Simulation summary

| crystal | symmetry | system | functional | calculated band gap [eV] |
|---|---|---|---|---|
| NaMgSbCl6 | P312, No. 149 | - | DD-RSH-CAM | 5.22 |
| MgSnSi2O6 | R-3, No. 148 | R3 configuration, 25% heteroatomic pairs | HSE | 2.76 |